Task: estimate the PBEsol result for vacancy-ordered double perovskite Cs₂SnI₆.
Answer: GH 5.37 GPa, modulus of elasticity (Hill average) 13.87 GPa, C11 15.30 GPa, C12 9.02 GPa, C44 7.69 GPa and Poisson's ratio (Voigt–Reuss–Hill average) 0.292

Task: estimate the PBE result for AuCuSn₂ (space group P-6m2, #187) (+1.6% biaxial strain in the (0001) plane).
Answer: cell volume per atom 22.0 Å3/atom

Task: estimate the PBEsol result for MgCdSSe (space group R3m, #160).
Answer: cell volume per atom 20.0 Å3/atom

Task: estimate the HSE06@PBE result for SrPSe3 (space group P21/c).
Answer: theoretical bandgap 3.06 eV

Task: estimate the r2SCAN result for Ga₂ScAlO₆ (space group P1, #1) (+0.5% biaxial strain in the (100) plane).
Answer: cell volume per atom 10.8 Å3/atom

Q: What does PET-OMat-S+D3(BJ) (machine-learned potential) give for SnGeSSe₃ (space group P3m1, #156) (-2.4% biaxial strain in the (0001) plane)?
A: The E(ε) − E(0) is 11.53 meV atom⁻¹ and the average of the two in-plane principal stresses (tension taken as positive) is -3.301 GPa.

Q: What does LAK give for a two-dimensional (2D) nanosheet of PbSe?
A: The VBM depth below vacuum is 4.50 eV.

Q: What does r2SCAN+D3(BJ)-ATM give for B2 MgLa (space group Pm-3m) (-3% biaxial strain in the (001) plane)?
A: The theoretical bandgap is 0.00 eV.
Measurements on unstrained MgLa (Pm-3m) find a band gap of 0 eV (a metal, no gap).